First-principles data

Task: estimate the DFT (r2SCAN) result for Ti3Co2Al3 [P-62m].
Answer: B_0 149 GPa

Task: estimate the MACE-MPA-0 (machine-learned potential) result for MoCo₅Al₂ [R-3m, rhombohedral].
Answer: frequency of the lowest Γ-point optical mode (negative values denote imaginary frequencies) 89.20 cm^-1